HSE06@PBE run on BaO2Sn(010) [P21/c, monoclinic], 16.4-Å-thick slab finished: CBM depth below vacuum = 1.4 eV
MACE-MPA-0 (machine-learned potential) run on AuCu2Mn3Sn2 [Pm, monoclinic] finished: volume = 16 Å^3/atom
PBE run on GaAl2Sb3 [P3m1], (11-20) surface, 8.8 Å film finished: ionisation energy = 4.8 eV
PBEsol run on Nb2Si6V(001) [C222, orthorhombic], 13.0-Å-thick slab finished: mean NN distance = 2.519 Å, film thickness t from the outermost nuclear positions = 10.78 Å, smallest interatomic separation = 2.491 Å
LDA run on cobalt monoxide, film, in (001) orientation,, approx. thickness 12 Å, Mn instead of the outermost Co finished: work function φ = 3.8 eV
optB86b-vdW run on NaSbTe2 [P3m1], (11-20) surface, 15.6 Å film (remark: doubtful: the cells may differ in a second way, such as a distortion that only some of them made, so their differences needn't come from the stated change) finished: ionisation energy = 5.2 eV
PBEsol run on scheelite hafnium germanate, antimony replacing germanium (Sb_{Ge}), substitution level 1/4 finished: net spin magnetic moment per cell = 0.976 Bohr magnetons, maximum atom-resolved spin moment = 0.248 Bohr magnetons
r2SCAN run on trititanium pentoxide(001) [Cmcm, orthorhombic], 9.9-Å-thick slab finished: DOS within ~0.2 eV of EF = 0.350 states/eV per atom, spin polarization near EF = -5.38 %, maximum atom-resolved spin moment = 0.307 Bohr magnetons
r2SCAN run on thallous oxide [R-3m, rhombohedral], two-dimensional (2D) nanosheet, 4L finished: hole effective mass (harmonic mean over directions) = 0.272 m0
PBE run on BaO9SnSr2Ti2 [P3m1, trigonal] finished: GH = 96.38 GPa, E_VRH = 239.7 GPa, ω_max(Γ) of the simulation cell = 759.5 1/cm, ν_VRH = 0.244, polycrystalline longitudinal sound velocity = 7.064 km s⁻¹, transverse elastic wave velocity in the polycrystal = 4.112 km s⁻¹
PBEsol run on ThCr2Si2-type As2BaRu2 finished: volume = 21 Å^3/atom
PBE run on Al4C5HfZr [Cm, monoclinic], silicon replacing carbon (Si_{C}) (site 5 of 5), substitution level 1/15 finished: DOS within ~0.4 eV of EF = 0.178 states/eV per atom
PBE run on HfN2Ta(11-20) [P-6m2, hexagonal], 7.6-Å-thick slab finished: surface formation energy = 2.3 J m⁻²
PBEsol run on B2PN [P-4m2] (remark: doubtful: it includes the strain energy of another functional's geometry) finished: mixing energy relative to BN and BP in the F-43m structure = 530.0 meV atom⁻¹
r2SCAN run on rutile-type magnesium hydride(001), 13.5-Å-thick slab finished: CBM depth below vacuum = 1.6 eV
PBE run on AlAs3GaIn(010) [Imm2, orthorhombic], 8.3-Å-thick slab finished: calculated lowest direct band-gap energy E_dir = 1.118 eV
PBE run on AsBIn2P2(100) [I-4m2, tetragonal], 5.7-Å-thick slab finished: calculated band gap = 0.0 eV
LDA run on Ge2STe [Cm] (remark: doubtful: it includes the strain energy of another functional's geometry) finished: formation enthalpy = -0.2 eV atom⁻¹
rSCAN run on PtF4 [Fdd2], (010) surface, 9.6 Å film (remark: doubtful: it includes the strain energy of another functional's geometry) finished: surface formation energy = 1.3 J m⁻²
LDA run on CsF6KSi(110) [F-43m, cubic], 12.1-Å-thick slab finished: ionisation energy = 8.0 eV
HSE03 run on Mg2CdHg2S2Te3 [Cm] (remark: doubtful: it includes the strain energy of another functional's geometry) finished: mixing energy relative to Cd3Hg2S2Te3 and Mg3Hg2S2Te3 in the Cm structure = -2.652 meV atom⁻¹
HSE06@PBE run on ReAg2Cl6 [R-3], sheet, 2 layers finished: ionisation energy = 7.2 eV
LDA run on Ti2TaNbAl12 [Pmmm], neutral Ti vacancy, 32-atom cell finished: DOS within ~0.4 eV of EF = 0.335 states/eV per atom
SevenNet-l3i5 (machine-learned potential) run on lutetium niobate(001) [P2/c, monoclinic], 7.8-Å-thick slab finished: surface formation energy = 0.8 J m⁻²